Simulation summary

| Crystal | Symmetry | Method | ΔE_mix vs. I-4 BeAg2SnSe4 and I-4 BeAg2SnTe4 [meV per atom] |
|---|---|---|---|
| monoclinic BeAg2SnTe2Se2 | C2 | r²SCAN+D3(BJ) | 12.38 |